crystal	symmetry	case	functional	remark	result
L21 MnRh2Ge	-	-	LAK	-	density of states N(E) averaged over approximately EF ± 0.2 eV 0.251 states/eV per atom; mean carrier speed at the Fermi energy 6.522 10⁵ m/s; spin polarization around the Fermi energy 86.87 %; max. atomic spin moment ms 3.895 μB
Co1 Mn1 Pd1 Pt1	Pmmm	cell parameters taken from MnCoPtNi	DFT (LDA)	-	density of states N(E) averaged over approximately EF ± 0.2 eV 1.197 states/eV per atom; mean carrier speed at the Fermi energy 2.770 10⁵ m/s; spin polarization around the Fermi energy 22.94 %; max. atomic spin moment ms 3.086 μB
Au4 C3	R-3m	-	DFT (PBE)	-	density of states N(E) averaged over approximately EF ± 0.2 eV 0.472 states/eV per atom
O1 Pt1 S1	P4/nmm	-	WC	-	density of states N(E) averaged over approximately EF ± 0.2 eV 0.512 states/eV per atom
Ag2 Li1	P-62m	-	RPBE	doubtful: the k-mesh, or the interpolation on it, may be too coarse	density of states N(E) averaged over approximately EF ± 0.2 eV 0.252 states/eV per atom
Co3 Ge4 Ni1	R3	ε_biax = +0.8% in the (0001) plane	DFT (r2SCAN)	doubtful: the k-mesh, or the interpolation on it, may be too coarse	density of states N(E) averaged over approximately EF ± 0.2 eV 0.417 states/eV per atom
N5 Ta2 W3	Cm	+3% (010) biaxial strain, out-of-plane dimension fixed	DFT (r2SCAN)	-	density of states N(E) averaged over approximately EF ± 0.2 eV 0.456 states/eV per atom; strain energy 50.98 meV atom⁻¹; average in-plane normal stress (+ tensile, − compressive) 24.40 GPa
Ag3 In2 Ni3	Pm	-	DFT (r2SCAN)	-	density of states N(E) averaged over approximately EF ± 0.2 eV 0.493 states/eV per atom
Cu2SiP2	Pmmm	at 5 GPa	DFT (r2SCAN)	doubtful	density of states N(E) averaged over approximately EF ± 0.2 eV 0.351 states/eV per atom
Al3 Nb1 Ni1 Ru4 Ti1	Amm2	-	LDA (VWN)	-	density of states N(E) averaged over approximately EF ± 0.2 eV 0.424 states/eV per atom
Au1 Pd1 Sb4 Sn4	C222	-	DFT (PBEsol)	-	density of states N(E) averaged over approximately EF ± 0.2 eV 0.477 states/eV per atom
Ba1 Ca1 Ir1 O4	I4mm	cell parameters taken from BaSrIrO4	DFT (PBE)	-	density of states N(E) averaged over approximately EF ± 0.2 eV 0.495 states/eV per atom; spin polarization around the Fermi energy -21.17 %; max. atomic spin moment ms 0.353 μB